Calculated properties

WZnN2 (P63mc, no. 186), mobile holes (h⁺); r2SCAN + SOC (remark: The undoped crystal's own electrons and holes change the coefficient by 10 μV/K or more up to 10¹⁹ per cm³ at 300 K, up to 10²⁰ at 600 K and up to 10²⁰ at 900 K, and the second set's often at heavier doping and lower temperature too. Those values, of which some even have their sign reversed, hang on the overlap, and on giving electrons and holes the same relaxation time. r2SCAN can close a real gap. HSE06 gives these bands a gap of 0.35 eV); S (900 K, doping 1e+20 cm⁻³): 2 μV/K
MnSeO4 (manganese selenate) (Cmcm, no. 63); r2SCAN + SOC; magneto-crystalline anisotropy energy density K_MCA: 0.076 MJ/m³; magnetic anisotropy energy (MAE): 0.037 meV per magnetic atom
AlInAu2Pd2Hf2 (P-4m2, no. 115), 197Au Mössbauer parameters; DFT-r2SCAN; gold quadrupole splitting Δ: 0.47 mm/s; principal component of the electric field gradient at the gold site: 4.30 ×10²¹ V/m²; asymmetry parameter of the electric field gradient at Au: 0.50
KP4N7 (Pnma); DFT-r2SCAN; polaron mass for holes: 8.4 mₑ
BaZnP2O7 (barium zinc pyrophosphate) (P-1, no. 2), Ba self-interstitial (Ba_i); r2SCAN with HSE06 band edges (remark: further charges may be stable); ε(2+/+) − Ev: 3.37 eV; Ec − ε(2+/+): 3.14 eV; ε(+/0) − Ev: 4.46 eV; Ec − ε(+/0): 2.05 eV
HfCoPtZn (F-43m); r2SCAN + SOC; Pt orbital magnetic moment (spin quantization axis along b): 0.009 Bohr magnetons
BaLa2Ir (R3m); DFT-r2SCAN; Ba 5d contribution to N(EF) in states per eV per Ba atom: 0.81; La 5d contribution to N(EF) in states per eV per La atom: 0.63; La 4f contribution to N(EF) in states per eV per La atom: 0.053; Ir 5d contribution to N(EF) in states per eV per Ir atom: 0.060
AuSO4 (gold(II) sulfate) (Pbca, no. 61); r2SCAN+rVV10; principal component of the electric field gradient at the gold site: 6.30 ×10²¹ V/m²; asymmetry parameter of the electric field gradient at Au: 0.42; unsigned quadrupole coupling constant (QCC) of Au: 83.3 MHz; highest-frequency Au NQR line: 42.9 MHz
BiAg3O3 (I41, no. 80), Co incorporated on the Bi sublattice (CoBi), site 8b at 0.1 0.78 0.63; r2SCAN with HSE06 band edges (remark: further charges may be stable); ε(+/0) − Ev: 0.39 eV
half-Heusler HfPdSn (F-43m); GW (G₀W₀@r2SCAN); calculated direct gap Eg^dir: 1.67 eV; calculated SOC-corrected band gap: 0.54 eV; calculated lowest direct bandgap including spin-orbit interaction: 1.48 eV
IrNi2La (R-3m, no. 166), 193Ir Mössbauer parameters; DFT-r2SCAN; iridium quadrupole splitting Δ: 2.64 mm/s; principal component of the electric field gradient at the iridium site: 17.1 ×10²¹ V/m²; asymmetry parameter of the electric field gradient at Ir: 0.00
ZrRhIrGa (I-4m2); DFT-r2SCAN; principal component of the electric field gradient at the iridium site: 9.21 ×10²¹ V/m²; asymmetry parameter of the electric field gradient at Ir: 0.00; unsigned quadrupole coupling constant (QCC) of Ir: 182 MHz; highest-frequency Ir NQR line: 90.8 MHz
Rb3LiMn2Cl9 (P-3m1); DFT-r2SCAN; magnon stiffness constant D: 142 meV Å²; exchange stiffness constant: 1.4 pJ/m
TiMnFeSb (F-43m); DFT-r2SCAN; magnetic ordering (Curie) temperature: 963 K; mean-field transition temperature TMF: 1530 K; Curie–Weiss temperature: 1250 K; magnon stiffness constant D: 552 meV Å²; exchange stiffness constant: 16 pJ/m
SnAlAgSe4 (I-4, no. 82); r2SCAN+rVV10; r.m.s. amplitude of thermal vibration of Ag along the c-axis at T = 298 K: 0.159 Å; rms thermal displacement of Ag atoms normal to the c axis at 298 K: 0.165 Å; r.m.s. amplitude of thermal vibration of Al along the c-axis at T = 298 K: 0.110 Å; rms thermal displacement of Al atoms normal to the c axis at 298 K: 0.124 Å; r.m.s. amplitude of thermal vibration of Sn along the c-axis at T = 298 K: 0.111 Å; rms thermal displacement of Sn atoms normal to the c axis at 298 K: 0.110 Å
Al3Au6La (P1, no. 1); DFT-r2SCAN; asymmetry parameter of the electric field gradient at La: 0.15
PtRh2Ni (P4/mmm, no. 123); r2SCAN + SOC; magneto-crystalline anisotropy energy density K_MCA: 1.51 MJ/m³; magnetic anisotropy energy (MAE): 0.17 meV per magnetic atom; magnetic anisotropy field HK: 7.6 T
Pb4TiO6 (Cc), electrons; HSE06 + SOC; peak thermoelectric power factor per relaxation time at 900 K: 19 ×10¹⁰ W/(m K² s)
BaEu2PtO5 (P-4b2); DFT-r2SCAN; bandwidth of hyperbolic dispersion: 0.00 eV
Ca4(CN2)N2 (Pnma), interstitial Ca, in the growth that favours it most; r2SCAN with HSE06 band edges (remark: further charges may be stable); defect formation energy at the valence band maximum (q = +2): 0.09 eV
FeNiP (P4/nmm); r2SCAN + SOC; magneto-crystalline anisotropy energy density K_MCA: 1.50 MJ/m³; magnetic anisotropy energy (MAE): 0.32 meV per magnetic atom; magnetic anisotropy field HK: 9.2 T; magnetic hardness parameter κ: 3.35; BH_max limit: 33 kJ/m³
IrRuLaP2 (I-4m2, no. 119), 193Ir Mössbauer parameters; DFT-r2SCAN; iridium quadrupole splitting Δ: 1.45 mm/s; principal component of the electric field gradient at the iridium site: 9.43 ×10²¹ V/m²; asymmetry parameter of the electric field gradient at Ir: 0.00
CaB2O4 (calcium metaborate) (Pbcn, no. 60), at 300 K; DFT-r2SCAN; κL along a: 3.0 W/m·K; b-axis lattice thermal conductivity: 9.9 W/m·K; phonon thermal conductivity parallel to c: 2.5 W/m·K
amorphous Sc0.7Ga0.3O1.5/4H-SiC heterojunction; DFT-r2SCAN (remark: a learned potential made the glass); density of the dielectric: 4.095 g/cm3; ion-clamped dielectric constant of the insulator: 3.966